DFT results

| Formula | Space group | Case | Method | Remark | 300 K lattice thermal conductivity k⊥c [W/m·K] | κph(300 K) along c [W/m·K] |
|---|---|---|---|---|---|---|
| 4H-SiC | P63mc | Ta on C's site, 4H polytype, quasi-cubic (k) C site, charge +1, Ta relaxed off the site, no free-carrier scattering, 1e20 defects/cm³ | HSE06 (partly with r2SCAN force constants) + T-matrix and Boltzmann transport | the same calculation in r2SCAN missed its lab check on dopants that give free carriers; the defect's scattering is probably a little low; from a small supercell, whose images affect the defect strongly | 107 | 98.6 |